Simulation summary

AlB3P4 (space group #215)
functional: AM05
enthalpy of mixing ΔH_mix from the F-43m end members BP and AlP: 247.9 meV atom⁻¹

AlBP2 (space group P-4m2)
functional: PBEsol+D3
remark: doubtful: the cell and its end members may not have kept one structure
enthalpy of mixing ΔH_mix from the F-43m end members BP and AlP: 246.4 meV atom⁻¹